compound, symmetry, case, theory, remark, result
tetragonal As1 Cs1 Fe2 Si1, I4mm, FM ordering, PBEsol, -, volume 20.9 A^3/atom
orthorhombic Cd1 S1 Se1 Zn1, Pmm2, -, r2SCAN, -, formation enthalpy -0.83 eV per atom
trigonal Al1 As1 N2, P3m1, -, PET-OMat-S+D3(BJ) (machine-learned potential), doubtful: the cell is unstable against strain in DFT, elastic tensor component C11 266.5 GPa; elastic tensor component C12 132.8 GPa; elastic tensor component C13 23.88 GPa; elastic tensor component C33 63.54 GPa; elastic tensor component C44 -29.57 GPa
monoclinic O8 Ti3 W1, C2/m, +0.75% (010) biaxial strain, PBE, -, total magnetic moment per atom 0.10 μB/atom